Simulation summary

MgNiAl4 (space group Cmcm), (021) surface, no spin
functional: DFT (r2SCAN)
surface energy: 1.30 J/m²

Hg2CdSeS2 (space group Cm, no. 8), (310) face
functional: DFT (r2SCAN)
surface energy: 0.29 J/m²

BaSr7Al12O24Se2 (space group R3m), (01-12) surface
functional: DFT (r2SCAN)
remark: may be polar
surface energy: 1.22 J/m²

niobium copper silicide Nb4CuSi (space group P4/mcc, no. 124), (100) face
functional: DFT (r2SCAN)
surface energy: 2.46 J/m²

hafnium copper germanide Hf3Cu4Ge2 (space group P-62m, no. 189), (11-21) face
functional: DFT (r2SCAN)
surface energy: 1.89 J/m²

calcium bismuth oxide CaBi2O4 (space group C2/m, no. 12), (100) face
functional: DFT (r2SCAN)
surface energy: 0.06 J/m²

Tb3Ir3Ga8 (space group Immm), (010) surface
functional: DFT (r2SCAN)
surface energy: 1.43 J/m²

yttrium ruthenium oxide Y2RuO6 (space group P2_1/c, no. 14), (001) face
functional: r²SCAN+rVV10
surface energy: 0.96 J/m²

cesium praseodymium selenide CsPrSe2 (space group R-3m, no. 166), (10-17) face
functional: r²SCAN+rVV10
surface energy: 0.47 J/m²

CdSnGeAsP (space group P1), (10-1) surface
functional: r²SCAN+rVV10
remark: may be polar
surface energy: 0.86 J/m²

TaSb7F40 (space group P-1, no. 2), (001) face
functional: r²SCAN+rVV10
surface energy: 0.14 J/m²

calcium lead nitride Ca2PbN2 (space group P4_2/mbc, no. 135), (001) face
functional: DFT (r2SCAN)
surface energy: 0.40 J/m²

perovskite SrIrO3, (001) face
functional: DFT (r2SCAN)
surface energy: 1.32 J/m²

magnesium pyrosulfate (MgS2O7) (space group P-1, no. 2), (01-1) face
functional: DFT (r2SCAN)
surface energy: 0.26 J/m²

corundum-type thallic oxide, (0001) face
functional: DFT (r2SCAN)
surface energy: 0.85 J/m²

Ni-Bi compound NiBi3 (space group Im-3, no. 204), (310) face, no spin
functional: r²SCAN+rVV10
surface energy: 0.73 J/m²

CuIn31Sn16Se16 (space group P2), (10-1) surface
functional: r²SCAN+rVV10
surface energy: 0.54 J/m²

Sc-Co-Ru compound Sc4Co3Ru (space group P4/mmm, no. 123), (110) face
functional: DFT (r2SCAN)
surface energy: 1.99 J/m²

La2AgIn8 (space group P4/mmm), (113) surface
functional: DFT (r2SCAN)
surface energy: 0.68 J/m²

Sc3PN (space group Cmcm, no. 63), (023) face
functional: r²SCAN+rVV10
surface energy: 1.69 J/m²

Hf-Ti-Ga compound Hf2Ti3Ga4 (space group P2_1/c, no. 14), (001) face
functional: DFT (r2SCAN)
surface energy: 2.12 J/m²

CoCu3Al4 (space group P4/mmm), (110) surface
functional: DFT (r2SCAN)
surface energy: 1.32 J/m²

Cd2SnSiP4 (space group I-4, no. 82), (102) face
functional: DFT (r2SCAN)
surface energy: 0.77 J/m²

Y-Ni-Ag compound YNiAg (space group Pmma, no. 51), (001) face, no spin
functional: DFT (r2SCAN)
surface energy: 0.84 J/m²

aluminum zirconium nitride AlZr3N4 (space group Pm-3m, no. 221), (110) face
functional: r²SCAN+rVV10
surface energy: 1.48 J/m²

AgHg2GaS4 (space group I-42m), (001) surface
functional: r²SCAN+rVV10
surface energy: 0.31 J/m²

Lu2CoGa3 (space group P-3m1), (01-11) surface
functional: DFT (r2SCAN)
surface energy: 1.26 J/m²

calcium cadmium oxide Ca5CdO6 (space group C2/m, no. 12), (131) face
functional: DFT (r2SCAN)
surface energy: 0.78 J/m²

litharge (lead monoxide), (001) face
functional: r²SCAN+rVV10
surface energy: 0.20 J/m²

Nd2CuO4-type La2PdO4, (105) face
functional: DFT (r2SCAN)
surface energy: 1.06 J/m²

PbCuAsO4 (space group P-1, no. 2), (011) face
functional: DFT (r2SCAN)
surface energy: 0.31 J/m²

Cu2CdGeTe2Se2 (space group Fmm2, no. 42), (010) face
functional: r²SCAN+rVV10
surface energy: 0.53 J/m²